Simulation summary

compound; space group; functional; remark; energy relative to the composition-weighted average of AuAg2Sn and CuAg2Sn in their P4/mmm forms [meV/atom]
Sn3Ag6Au2Cu; C2/m; SOGGA; doubtful: the cell and its end members may not have kept one structure; 4.624